{"compound": "MoVSe₂Te₂", "space_group": "P-6m2", "method": "r2SCAN+D3(BJ)", "density of states N(E) averaged over approximately EF ± 0.4 eV [states/eV per atom]": 0.405, "spin polarisation of the electronic states near the Fermi level [%]": 20.93, "largest atomic spin magnetic moment [μ_B]": 1.268}
{"compound": "Y₂Sc₆O", "space_group": "Fm-3m", "system": "O-site N, 1 in 4", "method": "r2SCAN", "density of states N(E) averaged over approximately EF ± 0.4 eV [states/eV per atom]": 1.472}
{"compound": "C15 TiCo2", "space_group": "Fd-3m", "system": "Pb substituting for Ti, 1 in 8", "method": "HSE06", "density of states N(E) averaged over approximately EF ± 0.4 eV [states/eV per atom]": 0.834}
{"compound": "HfTa₃C₂", "space_group": "P-3m1", "method": "PBEsol", "density of states N(E) averaged over approximately EF ± 0.4 eV [states/eV per atom]": 0.526}
{"compound": "rock-salt scandium monosulfide", "space_group": "Fm-3m", "system": "Sc-site Zn, 1 in 16", "method": "r2SCAN", "density of states N(E) averaged over approximately EF ± 0.4 eV [states/eV per atom]": 0.474}
{"compound": "Ba₂AuZn₃", "space_group": "Fmmm", "system": "Au-site Ga, 1 in 4", "method": "r2SCAN+SOC", "density of states N(E) averaged over approximately EF ± 0.4 eV [states/eV per atom]": 0.675}
{"compound": "MoN (molybdenum mononitride)", "space_group": "P6₃/mmc", "system": "Mo-site As (site 1 of 2), 1 in 16", "method": "vdW-DF-cx", "density of states N(E) averaged over approximately EF ± 0.4 eV [states/eV per atom]": 0.394}
{"compound": "RuRh2Pt6", "space_group": "C2/m", "system": "neutral Ru-on-Rh antisite, 36-atom cell", "method": "r2SCAN", "density of states N(E) averaged over approximately EF ± 0.4 eV [states/eV per atom]": 1.392}
{"compound": "IrCoCu₂Al₆", "space_group": "P3m1", "method": "HSE06", "density of states N(E) averaged over approximately EF ± 0.4 eV [states/eV per atom]": 0.201}
{"compound": "Sr₂PtAuN", "space_group": "P4/mmm", "method": "vdW-DF3-opt1", "density of states N(E) averaged over approximately EF ± 0.4 eV [states/eV per atom]": 0.449}
{"compound": "Ag₂Cu₇", "space_group": "C2/m", "system": "neutral N interstitial defect, 27-atom cell", "method": "SOGGA", "density of states N(E) averaged over approximately EF ± 0.4 eV [states/eV per atom]": 0.296}
{"compound": "Y₅Hf₃As₈", "space_group": "R-3m", "method": "r2SCAN", "density of states N(E) averaged over approximately EF ± 0.4 eV [states/eV per atom]": 0.298}
{"compound": "PtCo₂NiGe₄", "space_group": "Pm", "method": "r2SCAN", "density of states N(E) averaged over approximately EF ± 0.4 eV [states/eV per atom]": 0.338, "enthalpy of mixing ΔH_mix from the Pm end members PtNi₃Ge₄ and PtCo₃Ge₄ [meV per atom]": -2.964}
{"compound": "LaIrAl", "space_group": "Pnma", "system": "neutral Al-on-La antisite, 24-atom cell", "method": "HSE06", "density of states N(E) averaged over approximately EF ± 0.4 eV [states/eV per atom]": 0.438}
{"compound": "ScCu2Al", "space_group": "Fm-3m", "system": "Ta substituting for Sc, 1 in 8", "method": "N12", "density of states N(E) averaged over approximately EF ± 0.4 eV [states/eV per atom]": 0.337}
{"compound": "TaBi₆O₁₂", "space_group": "R-3", "method": "HSE06", "remark": "doubtful: the cell's symmetry or starting geometry may have kept it from a lower structure", "density of states N(E) averaged over approximately EF ± 0.4 eV [states/eV per atom]": 0.340}
{"compound": "SrInAlGe₂", "space_group": "P3m1", "method": "PBEsol", "density of states N(E) averaged over approximately EF ± 0.4 eV [states/eV per atom]": 0.145}
{"compound": "Fe₃Si (triiron silicide)", "space_group": "Fm-3m", "system": "Si-site Ni, 1 in 8", "method": "HSE06", "remark": "doubtful: the run may have ended in a false, metastable or unconverged electronic or spin state", "density of states N(E) averaged over approximately EF ± 0.4 eV [states/eV per atom]": 0.457, "spin polarisation of the electronic states near the Fermi level [%]": -51.73, "total magnetic moment per cell [μ_B]": 64.52, "largest atomic spin magnetic moment [μ_B]": 2.914}
{"compound": "Zr₂TiSe₃Te₃", "space_group": "P3m1", "system": "Se-site P (site 3 of 3), 1 in 12", "method": "r2SCAN+D3(BJ)", "remark": "doubtful: the average over energy may be far from the value at the Fermi level itself, and can even change the other way", "density of states N(E) averaged over approximately EF ± 0.4 eV [states/eV per atom]": 0.247}
{"compound": "Fe₈Al₃", "space_group": "R-3m", "method": "PBEsol+SOC", "density of states N(E) averaged over approximately EF ± 0.4 eV [states/eV per atom]": 0.834, "largest atomic spin magnetic moment [μ_B]": 2.307, "magnitude of the largest atomic orbital magnetic moment [μ_B]": 0.063}
{"compound": "Ir₃Ni₄", "space_group": "I4/mmm", "system": "Ir-site Rh (next to 8 Ir and 4 Ni), 1 in 15", "method": "r2SCAN", "density of states N(E) averaged over approximately EF ± 0.4 eV [states/eV per atom]": 1.436}
{"compound": "Ti₈Al₇Ge", "space_group": "Fmmm", "system": "middle pair", "method": "PBEsol", "density of states N(E) averaged over approximately EF ± 0.4 eV [states/eV per atom]": 0.828, "pair interaction energy (negative = attractive) [eV]": 0.047}
{"compound": "Zn₃Al", "space_group": "I4/mmm", "system": "Al-site Ge, 1 in 8", "method": "HSE06", "density of states N(E) averaged over approximately EF ± 0.4 eV [states/eV per atom]": 0.288}
{"compound": "La₂Zn₄SnGe₃", "space_group": "C222", "system": "Ge-site Si (4-fold site), 1 in 9", "method": "optB88-vdW", "density of states N(E) averaged over approximately EF ± 0.4 eV [states/eV per atom]": 0.393}
{"compound": "W₃SnS₄Se₄", "space_group": "Pm", "method": "rVV10", "density of states N(E) averaged over approximately EF ± 0.4 eV [states/eV per atom]": 0.238}
{"compound": "L10 NbIr", "system": "Ir-site Ag, 1 in 16", "method": "r2SCAN+rVV10", "density of states N(E) averaged over approximately EF ± 0.4 eV [states/eV per atom]": 0.730}
{"compound": "Zr₂Sn", "space_group": "I4/mcm", "system": "neutral B interstitial defect, 24-atom cell", "method": "HSE03", "density of states N(E) averaged over approximately EF ± 0.4 eV [states/eV per atom]": 0.479}
{"compound": "WC-type niobium nitride", "space_group": "P-6m2", "system": "Nb-site Co, 1 in 18", "method": "PBEsol", "density of states N(E) averaged over approximately EF ± 0.4 eV [states/eV per atom]": 0.210}
{"compound": "PdCu4In", "space_group": "F-43m", "method": "LDA", "density of states N(E) averaged over approximately EF ± 0.4 eV [states/eV per atom]": 0.364}
{"compound": "2H-niobium disulfide", "system": "S-site I, 1 in 16", "method": "BEEF-vdW", "remark": "doubtful: the cells may differ in a second way, such as a distortion that only some of them made, so their differences needn't come from the stated change", "density of states N(E) averaged over approximately EF ± 0.4 eV [states/eV per atom]": 0.607}
{"compound": "TaW₃S₈", "space_group": "Imm2", "system": "S-site P (site 4 of 4), 1 in 16", "method": "HSE06+D3(BJ)", "density of states N(E) averaged over approximately EF ± 0.4 eV [states/eV per atom]": 0.185}
{"compound": "Y₂Co₃Ge", "space_group": "P6₃/mmc", "method": "PBEsol", "density of states N(E) averaged over approximately EF ± 0.4 eV [states/eV per atom]": 1.159}